DFT results

With PBE, we obtain for TaZrC2 in R-3m, No. 166 an energy of formation of -0.84 eV per atom.
Calculations on lanthanum sesquiselenide in R-3m, No. 166 with PBE+D3(BJ) yield an energy of formation of -1.89 eV per atom. As measured, La2Se3 (I-43d) has a formation enthalpy of -933.5 kJ/mol.
With r2SCAN+D3(BJ), we obtain for Be2Li2CTe in P4mm, No. 99 (remark: doubtful: it includes the strain energy of another functional's geometry) an energy of formation of -0.11 eV per atom.
Calculations on SnZrS4 in P2/m, No. 10 with r2SCAN+rVV10 (remark: doubtful: it includes the strain energy of another functional's geometry) yield an energy of formation of -1.16 eV per atom.
Calculations on Ni6SbS2 in I4mm, No. 107 with optB88-vdW yield an energy of formation of -0.26 eV per atom.
Calculations on MgPbSSe in P4/mmm, No. 123 with SevenNet-l3i5 (machine-learned potential) yield an energy of formation of -0.77 eV per atom.
Calculations on LiAlTe2 in Amm2 with LDA yield an energy of formation of -0.50 eV per atom.
With PBE, we obtain for Ag2InSb in Pmma an energy of formation of 0.03 eV per atom.